DFT results

HSE06 + SOC predicts that MgSe/InAlP (In content 75%) (substrate: In0.3125Ga0.6875As(110)) has a band offset VBM(MgSe) − VBM(In0.75Al0.25P) of -1.19 eV, a calculated energy gap of MgSe of 3.50 eV and a calculated energy gap of In0.75Al0.25P of 1.94 eV.
HSE06 + SOC gives CdSeTe (Te content 68.75%)/AlSb (substrate: CdSe0.6875Te0.3125(110)) a band offset VBM(CdSe0.3125Te0.6875) − VBM(AlSb) of -0.495 eV, a calculated energy gap of CdSe0.3125Te0.6875 of 1.10 eV and a calculated energy gap of AlSb of 1.49 eV.
a dielectric-dependent hybrid + SOC gives β-Al0.75In0.25GaO3/β-(Al0.75In0.25)2O3 (substrate: β-(Al0.75In0.25)2O3(001)) (remark: this method failed a lab check: barrier for holes) a band offset VBM(β-Al0.75In0.25GaO3) − VBM(β-(Al0.75In0.25)2O3) of 0.215 eV.
HSE06 + SOC gives GaAs/ZnMgSe (Zn content 62.5%) (substrate: GaAs(110)) a band offset VBM(GaAs) − VBM(Zn0.625Mg0.375Se) of 1.23 eV, a calculated energy gap of GaAs of 1.30 eV and a calculated energy gap of Zn0.625Mg0.375Se of 2.69 eV.
a dielectric-dependent hybrid + SOC gives β-(Al0.125Ga0.875)2O3/β-(Al0.75In0.25)2O3 (substrate: β-Al0.75In0.5Ga0.75O3(001)) (remark: this method failed a lab check: barrier for holes) a band offset VBM(β-(Al0.125Ga0.875)2O3) − VBM(β-(Al0.75In0.25)2O3) of 0.396 eV.
a dielectric-dependent hybrid + SOC predicts that K0.5Na0.5SbO3/AgTaO3 (substrate: KTaO3(001)) has a band offset VBM(K0.5Na0.5SbO3) − VBM(AgTaO3) of -0.901 eV, a calculated energy gap of K0.5Na0.5SbO3 of 1.95 eV and a calculated energy gap of AgTaO3 of 3.23 eV.
a dielectric-dependent hybrid + SOC gives β-Al0.75In0.25GaO3/β-Al1.25In0.5Ga0.25O3 (substrate: β-Al1.25In0.5Ga0.25O3(−201)) (remark: this method failed a lab check: barrier for holes) a band offset VBM(β-Al0.75In0.25GaO3) − VBM(β-Al1.25In0.5Ga0.25O3) of -0.0175 eV.
HSE06 + SOC predicts that Si0.09375Ge0.90625/ZnS0.4375Te0.5625 on GaAs(110) has a band offset VBM(Si0.09375Ge0.90625) − VBM(ZnS0.4375Te0.5625) of 0.928 eV, a calculated energy gap of Si0.09375Ge0.90625 of 0.745 eV and a calculated energy gap of ZnS0.4375Te0.5625 of 2.04 eV.